{"formula": "Sr₃ZrTi₂O₉", "sg": "#164", "case": "[11-20]–[0001] shear strain: +1.5%", "xc": "rigid-ion Morse (force field)", "energy relative to the unstrained cell [meV/atom]": 0.792, "shear stress [GPa]": 1.321}
{"formula": "Al₃NPAs", "sg": "#156", "case": "uniaxial [0001] strain of +0.75%", "xc": "GGA-PBE", "energy relative to the unstrained cell [meV/atom]": 0.506, "uniaxial stress, positive in tension [GPa]": 1.310}
{"formula": "TiO₂ (anatase)", "case": "[001] axis strained by -2.25%, remaining dimensions unchanged", "xc": "GFN1-xTB (tight binding)", "energy relative to the unstrained cell [meV/atom]": 2.008, "uniaxial stress, positive in tension [GPa]": -2.874}
{"formula": "WMoGeSi3", "sg": "Cm", "case": "+4.5% uniaxial strain along [100], other dimensions held", "xc": "PET-OMat-S (machine-learned potential)", "energy relative to the unstrained cell [meV/atom]": 32.50, "uniaxial stress, positive in tension [GPa]": 15.51}
{"formula": "ordered Sn₀.₂₅Si₀.₂₅Ge₀.₅", "sg": "#160", "case": "(0001)-plane biaxial strain: +2.4%, cell clamped out of plane", "xc": "GFN1-xTB (tight binding)", "energy relative to the unstrained cell [meV/atom]": 12.49, "mean in-plane stress, positive in tension [GPa]": 3.071}
{"formula": "Sr₃Ru₂SnO₉", "sg": "#65", "case": "(001) biaxial strain, ε = +1.5%", "xc": "MACE-MPA-0 (machine-learned potential)", "energy relative to the unstrained cell [meV/atom]": 4.378, "mean in-plane stress, positive in tension [GPa]": 3.472}
{"formula": "ZrTi3O8", "sg": "Cm", "case": "+1.5% biaxial strain in the (010) plane", "xc": "rigid-ion Morse (force field)", "energy relative to the unstrained cell [meV/atom]": 5.797, "mean in-plane stress, positive in tension [GPa]": 4.852}
{"formula": "ordered Ge₀.₉Si₀.₁", "sg": "#160", "case": "(0001)-plane biaxial strain: -3.6%, cell clamped out of plane", "xc": "DFT-LDA", "energy relative to the unstrained cell [meV/atom]": 38.13, "mean in-plane stress, positive in tension [GPa]": -8.549}
{"formula": "WTiV2O8", "sg": "P2/m", "case": "+3% uniaxial strain along [001], other dimensions held", "xc": "MACE-MPA-0 (machine-learned potential)", "energy relative to the unstrained cell [meV/atom]": 6.732, "uniaxial stress, positive in tension [GPa]": 6.261}
{"formula": "Th2Co17", "sg": "R-3m", "case": "-1.5% uniaxial strain along [11-20]", "xc": "CHGNet 0.3.0 (machine-learned potential)", "energy relative to the unstrained cell [meV/atom]": 1.125, "uniaxial stress, positive in tension [GPa]": -2.041}
{"formula": "RhPtCu₆", "sg": "#187", "case": "(10-10) biaxial strain, ε = -2%", "xc": "SevenNet-l3i5 (machine-learned potential)", "energy relative to the unstrained cell [meV/atom]": 6.417, "mean in-plane stress, positive in tension [GPa]": -4.077}
{"formula": "HfO₂", "sg": "#137", "case": "(001) biaxial strain, ε = +3%", "xc": "rev-vdW-DF2", "energy relative to the unstrained cell [meV/atom]": 35.62, "mean in-plane stress, positive in tension [GPa]": 16.69}
{"formula": "defect chalcopyrite ZnGa₂Se₄", "sg": "#82", "case": "[110]–[001] shear strain: +1.5%", "xc": "PET-OMat-S (machine-learned potential)", "energy relative to the unstrained cell [meV/atom]": 0.555, "shear stress [GPa]": 0.484}
{"formula": "wurtzite BeO", "case": "uniaxial [0001] strain of -3%", "xc": "Tersoff (force field)", "energy relative to the unstrained cell [meV/atom]": 10.43, "uniaxial stress, positive in tension [GPa]": -15.13}
{"formula": "CuAlCl₂Br₂", "sg": "#8", "case": "uniaxial [010] strain of +1%", "xc": "PBE+D3(BJ)", "energy relative to the unstrained cell [meV/atom]": 0.437, "uniaxial stress, positive in tension [GPa]": 0.659}
{"formula": "WMo3O12", "sg": "Pm", "case": "+1% uniaxial strain along [100]", "xc": "rVV10", "energy relative to the unstrained cell [meV/atom]": 0.596, "uniaxial stress, positive in tension [GPa]": 1.431}
{"formula": "ordered W₀.₅Mo₀.₅O₃", "sg": "#103", "case": "(001) biaxial strain, ε = -2.25%", "xc": "PET-OMat-S (machine-learned potential)", "energy relative to the unstrained cell [meV/atom]": 7.032, "mean in-plane stress, positive in tension [GPa]": -3.900}
{"formula": "In5P4As", "sg": "R3m", "case": "+2.25% shear strain between [0001] and [1-100]", "xc": "PET-MAD-S 1.6 (machine-learned potential)", "energy relative to the unstrained cell [meV/atom]": 1.011, "shear stress [GPa]": 0.550}
{"formula": "Pb₂TiSnO₆", "sg": "#87", "case": "(110) biaxial strain, ε = +1%", "xc": "SevenNet-0 (machine-learned potential)", "energy relative to the unstrained cell [meV/atom]": 2.354, "mean in-plane stress, positive in tension [GPa]": 2.826}
{"formula": "Hf₂CoNi₃Si₄", "sg": "#21", "case": "(001) biaxial strain, ε = +0.75%", "xc": "SevenNet-0 (machine-learned potential)", "energy relative to the unstrained cell [meV/atom]": 1.125, "mean in-plane stress, positive in tension [GPa]": 1.780}
{"formula": "ordered In₀.₅Ga₀.₅As₀.₅Sb₀.₅", "sg": "#25", "case": "(001) biaxial strain, ε = +3%", "xc": "PET-MAD-S 1.6 (machine-learned potential)", "energy relative to the unstrained cell [meV/atom]": 11.66, "mean in-plane stress, positive in tension [GPa]": 2.119}
{"formula": "ordered Ga₀.₅Al₁.₅O₃", "sg": "#146", "case": "uniaxial [0001] strain of -3%", "xc": "WC", "remark": "doubtful: it includes the strain energy of another functional's geometry", "energy relative to the unstrained cell [meV/atom]": 6.149}
{"formula": "ordered AlP₀.₅As₀.₅", "sg": "#160", "case": "(11-20) biaxial strain, ε = -3.6%", "xc": "GGA-PBEsol", "energy relative to the unstrained cell [meV/atom]": 28.61, "mean in-plane stress, positive in tension [GPa]": -5.887}
{"formula": "In₅BN₄P₂", "sg": "#156", "case": "(0001) biaxial strain, ε = +1%", "xc": "SevenNet-0+D3(BJ) (machine-learned potential)", "energy relative to the unstrained cell [meV/atom]": 1.275, "mean in-plane stress, positive in tension [GPa]": 1.237}
{"formula": "ordered GeS₀.₅Se₀.₅", "case": "2D sheet, strained +1% along both in-plane axes", "xc": "SevenNet-l3i5 (machine-learned potential)", "energy relative to the unstrained cell [meV/atom]": 0.978, "mean in-plane stress, positive in tension [N/m]": 0.368}
{"formula": "CuIn₅S₄Se₄", "sg": "#35", "case": "uniaxial [010] strain of -3%", "xc": "GGA-PBE", "energy relative to the unstrained cell [meV/atom]": 3.787, "uniaxial stress, positive in tension [GPa]": -1.448}
{"formula": "Ni6As2P", "sg": "P-6", "case": "+1.5% biaxial strain in the (0001) plane", "xc": "GGA-PBEsol", "energy relative to the unstrained cell [meV/atom]": 3.359, "mean in-plane stress, positive in tension [GPa]": 2.856}
{"formula": "Hf₄TiCN₄", "sg": "#160", "case": "(0001) biaxial strain, ε = -4.5%", "xc": "MACE-MPA-0 (machine-learned potential)", "energy relative to the unstrained cell [meV/atom]": 83.10, "mean in-plane stress, positive in tension [GPa]": -27.39}
{"formula": "CuAu-ordered GaAlN2", "sg": "P-4m2", "case": "+2% biaxial strain in the (001) plane, other dimensions held", "xc": "MACE-MPA-0+D3(BJ) (machine-learned potential)", "energy relative to the unstrained cell [meV/atom]": 10.63, "mean in-plane stress, positive in tension [GPa]": 7.453}
{"formula": "ordered Si₀.₅Ge₀.₅", "sg": "#8", "case": "[100] axis strained by +3%, remaining dimensions unchanged", "xc": "GGA-PBEsol", "energy relative to the unstrained cell [meV/atom]": 9.177, "uniaxial stress, positive in tension [GPa]": 4.393}
{"formula": "Hf2ZrTiO8", "sg": "P-4m2", "case": "+0.8% biaxial strain in the (001) plane", "xc": "PET-OMAD-S (machine-learned potential)", "energy relative to the unstrained cell [meV/atom]": 1.473, "mean in-plane stress, positive in tension [GPa]": 2.221}
{"formula": "ordered InTe₀.₅S₀.₅", "sg": "#69", "case": "[100]–[010] shear strain: +1.2%", "xc": "MACE-MPA-0 (machine-learned potential)", "energy relative to the unstrained cell [meV/atom]": 0.011, "shear stress [GPa]": 0.016}